DFT results

At the r²SCAN level, the (10-10) surface of beta-MoSi2 (P6222) (ending in half a plane of Si over Mo and, on the other side, ending in half a plane of Si over Si) shows an average surface formation energy of 2.29 J m⁻² and an average of the principal surface stresses (mean of both faces, tension positive) of 2.7 N/m.

At the HSE06 level, an In$_{2}$Cu$_{2}$Se$_{3}$S(110) slab (C2) (S-terminated, with In beneath, from the bulk band edges) shows a VBM depth below vacuum of 5.87 eV.

According to r²SCAN, the (01-11) surface of Ag2CrO2 (P-3m1) (ending in O over Ag) has a m$_{loc}$ of the uppermost Cr sites of 2.15 μ_B.

At the r²SCAN+rVV10 with HSE06 band edges level, Cd incorporated on the Ag sublattice (Cd$_{\mathrm{Ag}}$) in AuAgCl$_{4}$ (C2/c) (remark: further charges may be stable) shows an unpaired electron number in the q = +1 state of 0.00 and an unpaired electron number in the q = 0 state of 1.

At the r²SCAN level, a TiZr$_{3}$N$_{4}$(01$\bar{1}$2) slab (R$\bar{3}$m) (terminated by half a layer of N, with half a layer of Zr, half a layer of N and ZrTi beneath) shows a surface energy σ of 2.25 J m⁻².

At the r²SCAN level, a Zr$_{2}$ScN$_{2}$(011) slab (Immm) (Zr-terminated, with N beneath) shows a perpendicular relaxation of the outermost zirconium atoms away from the slab's central plane of -0.10 angstrom.

According to HSE06, a Si vacancy defect (Vac$_{\mathrm{Si}}$) in SnTiCa$_{2}$Si$_{2}$O$_{10}$ (P$\bar{1}$) (remark: further charges may be stable) has a transition level ε(-/4-) measured from the VBM of 2.78 eV and a transition level ε(-/4-) measured down from the CBM of 2.27 eV.

At the r²SCAN level, an Al$_{3}$O$_{3}$N(100) slab (Pnma) (terminated by half a layer of Al$_{2}$O$_{2}$, with AlON beneath, from the bulk band edges) shows an electron affinity of 0.90 eV.

At the r²SCAN level, a RhTi$_{5}$Sb$_{2}$(110) slab (I4/mcm) (terminated by 2 Ti, with Sb beneath) shows a workfunction of 3.84 eV.

At the HSE06 level, a Cd$_{4}$CsAs$_{3}$(102) slab (P4/mmm) (Cd-terminated, with Cd and As beneath, from the bulk band edges) shows a VBM depth below vacuum of 4.08 eV.

According to HSE06, a PtSr$_{8}$Si$_{2}$O$_{14}$(001) slab (C2) (SrO-terminated, with O beneath, from the bulk band edges) has a VBM depth below vacuum of 4.38 eV.

At the r²SCAN with HSE06 band edges level, a H interstitial (H$_{\mathrm{i}}$) in Zr$_{3}$GeO$_{8}$ (I$\bar{4}$2m) (at the chemical potential limit most favorable to the defect) shows a formation energy ΔE$_{f}$ with the Fermi level at the center of the bandgap of 1.11 eV.

At the HSE06 level, Cl migration by the interstitial mechanism in Sc2O3 (bixbyite, charge -1) (remark: In r2SCAN a form with the displaced host atom further from the guest, or the host further rearranged, lies up to 0.6 eV below the lowest compact form; this method missed its lab check) shows an E$_{m}$ (3D) of 1.81 eV.

At the r²SCAN+U level, a neutral Y vacancy in Y3MoO6 (R-3) (Y-rich) shows a formation energy E$_{f}$ of 7.54 eV.

According to r²SCAN, an IrCa$_{4}$(110) slab (I4$_{1}$/amd) (terminated by 2 Ca, with Ir beneath) has a perpendicular relaxation of the outermost calcium atoms away from the slab's central plane of -0.48 angstrom.

According to HSE06, In$_{2}$CdF$_{4}$ (I4/mmm) has a calculated energy band gap of an isolated layer of 2.59 eV.

At the HSE06 level, a H interstitial (H$_{\mathrm{i}}$) in tetragonal perovskite TiBaO$_{3}$ (remark: By its imaginary polar vibration the perfect crystal would distort at 0 K, and these numbers are for the undistorted form) shows a transition level ε(+/0) measured from the VBM of 3.35 eV and a transition level ε(+/0) measured down from the CBM of 0.00 eV.

According to r²SCAN+rVV10, a neutral Bi vacancy defect (Vac$_{\mathrm{Bi}}$) in skippenite (Bi$_{2}$TeSe$_{2}$) (Bi-rich) has a formation energy E$_{f}$ of 2.89 eV.

At the r²SCAN level, an Al$_{4}$BaO$_{7}$(100) slab (Pmn2$_{1}$) (terminated by half a layer of BaO, with Al beneath, from the bulk band edges) shows an electron affinity of 0.97 eV.

According to r²SCAN, a PdCaBN(100) slab (P4/nmm) (PdCaBN-terminated, with PdCaBN beneath) has a surface energy σ of 1.33 J m⁻².

At the r²SCAN level, a BiYO$_{3}$(001) slab (Pnma) (terminated by 2 O, with O beneath) shows an unoccupied surface-state position below the conduction band edge of 0.77 eV and an isotropic part of the surface stress tensor (positive for tension) of 1.4 N/m.

At the r²SCAN level, an Al$_{2}$CoMn$_{2}$B$_{2}$(110) slab (Cmmm) (Al-terminated, with B beneath) shows a m$_{loc}$ of the uppermost Mn sites of 3.31 μ_B and a m$_{loc}$ of the uppermost Co sites of 0.86 μ_B.

At the r²SCAN level, an Al$_{2}$MnCr$_{2}$Mo(101) slab (P4mm) (terminated by 0.5 Mn (out of CrMn), with MoCr beneath) shows a workfunction of 3.87 eV.

At the r²SCAN level, a Ti$_{2}$S$_{3}$(10$\bar{1}$0) slab (R$\bar{3}$) (Ti$_{2}$S$_{3}$-terminated, with Ti$_{2}$S$_{3}$ beneath) shows a workfunction of 4.95 eV.